At the GGA-PBEsol level, rhombohedral NaS2Sc (space group #160) shows a B_0 of 55 GPa. According to PET-OMAD-S (machine-learned potential), BeCu2Br4 (space group I-42m) has a B_0 of 29 GPa. At the HSE06 hybrid DFT level, monoclinic HgIn4SeTe2 (space group #10) shows a B_0 of 39 GPa. According to MACE-MPA-0 (machine-learned potential), tetragonal Ag8Re (space group #139) has a B_0 of 97 GPa. At the GGA-PBEsol level, tetragonal BaGa2Se4 (space group #87) shows a B_0 of 20 GPa. According to GGA-PBEsol, YTaN2 (space group P63/mmc) has a B_0 of 264 GPa. According to PET-MAD-S 1.6 (machine-learned potential), tetragonal AlMoNb4 (space group #123) has a B_0 of 148 GPa. At the PET-MAD-S 1.6+D3(BJ) (machine-learned potential) level, tetragonal Bi3KMg4 (space group #123) shows a B_0 of 23 GPa. At the GGA-PBEsol level, tetragonal Ca2PtSe (space group #123) shows a B_0 of 55 GPa. At the rVV10 level, trigonal CaO8Tc2 (space group #164) shows a B_0 of 24 GPa. According to PET-OMat-S (machine-learned potential), hexagonal Al3Hf2Ti2 (space group #191) has a B_0 of 104 GPa. At the GGA-PBEsol level, orthorhombic MoSi2Ti (space group #31) shows a B_0 of 185 GPa.